compound; system; theory; result
zb-ZnO:Na,Y with Na on 16.7% and Y on 16.7% of cation sites; fully relaxed Zn32Na8Y8O48 supercell, one special quasi-random structure; r2SCAN+rVV10; "effective CN of Zn 3.9; mean bond distance of Zn to its bonded neighbours 1.972 Å; effective CN of Y 4.1; mean bond distance of Y to its bonded neighbours 2.152 Å; effective CN of Na 3.9; mean bond distance of Na to its bonded neighbours 2.244 Å"
ZnO in the layered hexagonal phase constrained to stay flat, with Se replacing 8.33% of the anions; unstrained Zn48O44Se4 supercell; r2SCAN+rVV10; "effective CN of Zn 3.7; mean bond distance of Zn to its bonded neighbours 2.014 Å; effective CN of O 3.7; mean bond distance of O to its bonded neighbours 1.999 Å; effective CN of Se 5.0; mean bond distance of Se to its bonded neighbours 2.357 Å"
rock salt ZnO with Na on 4.17% of the cation sites and B on 4.17% of the cation sites; stress-free, one quasi-random Zn44Na2B2O48 cell; r2SCAN+rVV10; "effective CN of Zn 5.7; mean bond distance of Zn to its bonded neighbours 2.115 Å; effective CN of B 3.0; mean bond distance of B to its bonded neighbours 1.397 Å; effective CN of Na 6.0; mean bond distance of Na to its bonded neighbours 2.257 Å"
wz-ZnO with a cation-site Cd concentration of 8.33%; (0001) film, -2% epitaxial strain, one Zn44Cd4O48 SQS supercell; r2SCAN+rVV10; "effective CN of Zn 4.0; mean bond distance of Zn to its bonded neighbours 1.957 Å; effective CN of Cd 4.0; mean bond distance of Cd to its bonded neighbours 2.154 Å; effective CN of O 3.9; mean bond distance of O to its bonded neighbours 1.966 Å"
zinc blende ZnS doped with 16.7% Ca on the cation sites; fully relaxed Zn40Ca8S48 supercell, one special quasi-random structure; r2SCAN+rVV10; "effective CN of Zn 4.0; mean bond distance of Zn to its bonded neighbours 2.340 Å; effective CN of Ca 4.0; mean bond distance of Ca to its bonded neighbours 2.660 Å; effective CN of S 3.8; mean bond distance of S to its bonded neighbours 2.364 Å"